GeHfSiN4 in P21/m
functional: PET-MAD-S 1.6+D3(BJ) (machine-learned potential)
remark: doubtful: the cell and its end members may not have kept one structure
ΔE_mix vs. P21/m GeSi2N4 and P21/m GeHf2N4: 57.05 meV/atom

Ni1 P1 S4 in C2/m
functional: HSE06
magnetic moment per atom: 0.17 μB per atom

S1 Se1 Zr1 in Cm, 2D sheet, 1L
functional: rVV10
theoretical energy band gap: 0.81 eV
experiment: S1 Se1 Zr1 (P-3m1): band gap 1.46 eV (single crystal, n-type, approximate)

Mo1 Se1 Te1 in C2/m
functional: r2SCAN+D3(BJ)
V/N: 23.1 Å³/atom

trigonal tellurium, neutral monovacancy, 27-atom cell, μ_i = μ_i(pure element)
functional: r2SCAN+rVV10
remark: doubtful: it includes the strain energy of another functional's geometry
energy of formation: 0.55 eV
experiment: Te (P3121): vacancy formation energy 0.8 eV (single crystal, approximate, from quenched-in acceptor concentration attributed to vacancies, quenching)

Ca1 Cl1 Mo1 S2 (100) in I-4m2, 7.6-Å-thick slab
functional: PBE
valence band maximum below the vacuum level: 5.11 eV

Pt1 Se4 Sn1 in C2/m, 2D sheet, 1L
functional: rev-vdW-DF2
valence band maximum below the vacuum level: 5.63 eV

Cl4 Pb1 Sr1 (11-20) in R-3m, 10.0-Å-thick slab
functional: r2SCAN+rVV10+SOC
remark: doubtful: it includes the strain energy of another functional's geometry
surface energy: 0.32 J m-2

B4 Nb1 W3 in Amm2, B-site C (site 3 of 3), 1 of 12 replaced
functional: revPBE
density of states within about 0.4 eV of the Fermi energy: 0.381 states/eV per atom

InGa3As4 in P-43m, Zn substituting for Ga, 1 in 12
functional: PBEsol
remark: doubtful
substitutional energy: 0.54 eV

hexagonal-diamond germanium, substitutional Si, 1 of 36 replaced
functional: PBEsol
substitutional energy: 0.08 eV

stannite-type copper cobalt tin sulfide, Co-site Sb, 1 of 4 replaced
functional: r2SCAN
remark: doubtful: the moment doesn't fit the electron count, so bands are partly filled on this k-mesh
total spin moment per cell: 2.666 μB
largest atomic spin magnetic moment: 2.255 μB

Ge2 Si2 Ti1 V1 (110) in F222, 6.3-Å-thick slab
functional: PBE
surface energy: 1.53 J m-2

Al2 Si2 Sr1 (11-20) in P-3m1, 10.4-Å-thick slab
functional: WC
remark: doubtful: the gap is so narrow that the bands may be crossed or inverted
theoretical energy band gap: 0.07 eV

TaPtS3Se in Pm, sheet, 2 layers
functional: r2SCAN
density of states within about 0.2 eV of the Fermi energy: 0.589 states/eV per atom

tungsten trioxide (WO3) in Cmcm, neutral W monovacancy, periodic cell with 32 atoms
functional: r2SCAN
remark: doubtful: the moment doesn't fit the electron count, so bands are partly filled on this k-mesh
total spin moment per cell: 1.322 μB
largest atomic spin magnetic moment: 0.762 μB

ordered Cd0.25Hg0.75Te in Pmm2, Hg-site Li (site 1 of 4), 1 of 12 replaced
functional: WC
remark: doubtful: it includes the strain energy of another functional's geometry
substitutional energy: -0.92 eV

Nb1 O8 Ti3 in Cmmm
functional: PBEsol
density of states within about 0.4 eV of the Fermi energy: 0.482 states/eV per atom

Sb4AsTe4Br, Mg substituting for Sb (site 4 of 4) in a sheet, 25% Mg
functional: r2SCAN
remark: doubtful
E_vac − E_F: 5.40 eV

ordered Ge0.5Si0.5O2 (001) in P2_1/c, 7.0-Å-thick slab
functional: HSE06@PBE
valence band maximum below the vacuum level: 8.52 eV

Co1 Fe2 Rh1 in Fm-3m
functional: MACE-MPA-0 (machine-learned potential)
K_0: 216 GPa

Al1 As2 Ga2 P1 (010) in Cm, 7.9-Å-thick slab
functional: r2SCAN
surface energy: 0.81 J m-2

Cs2LiIrC6N6 in Fm-3m, neutral Cs vacancy, 32-atom cell
functional: rev-vdW-DF2
remark: doubtful
total spin moment per cell: 0.343 μB
largest atomic spin magnetic moment: 0.083 μB

C2 Si1 Ti1 (11-20) in P3m1, 9.7-Å-thick slab
functional: PBE
valence band maximum below the vacuum level: 4.07 eV

ordered Na0.5Li0.5Pd3 in C2/m, Pd-site Pt (next to 3 Li, 1 Na and 8 Pd), biaxial ε_∥ = +2% on (001) ≡ {101}_tet, 4.17% Pt
functional: PBEsol
density of states within about 0.4 eV of the Fermi energy: 0.985 states/eV per atom

Mg3 S1 Se2 (11-20) in P3m1, 6.2-Å-thick slab
functional: LDA
EA: 3.41 eV

PdP2 in C2/c
functional: WC
remark: doubtful: it includes the strain energy of another functional's geometry
E_form: -0.48 eV per atom

Co2 Cu2 Ni1 in Immm
functional: EAM (force field)
G_H: 67.08 GPa
modulus of elasticity (Hill average): 176.0 GPa
VRH Poisson's ratio: 0.312
aggregate compressional wave velocity V_P: 5.256 km s⁻¹
polycrystalline shear wave velocity: 2.746 km s⁻¹
θ_D from elastic constants: 407.1 K

sodium thiophosphate (Na3PS4), (001) surface slab, around 14 Å in thickness, indices relative to the ordered structure's axes
functional: PBEsol
EA: 3.34 eV

Hf2 O8 Si1 Sn1 in Immm
functional: SCAN
conduction-band effective mass: 0.39 m_e

PtNi6 in C2/m, (100) surface, 5.0 Å film
functional: PET-OMat-S (machine-learned potential)
surface energy: 2.40 J m-2

GdZn in Pm-3m, (110) surface, 5.1 Å film
functional: PBE
magnetic moment per atom: 3.87 μB per atom